Simulation summary

| Crystal | Case | Theory | Remark | Core-level C 1s binding-energy shift (relative to C bonded to 3 H and C in gaseous SiHMe(OEt)2) [eV] |
|---|---|---|---|---|
| (101) surface of α-cristobalite SiO₂ with a single-silanol density of 4.9 nm⁻² | C atom (in C3H9O4Si; bonded to 3 H and C) of the adsorbed product of the step O-SiHMe(OEt)* + O3 → O-SiMe(OEt)(OOOH)* (earlier: SiHMe(OEt)2 binds at O-H and loses OEt as EtOH), adsorbate coverage of 0.61 per nm² | HSE06 ΔSCF on r2SCAN+rVV10 geometries | not checked against measurements; the product may have lower forms | -0.09 |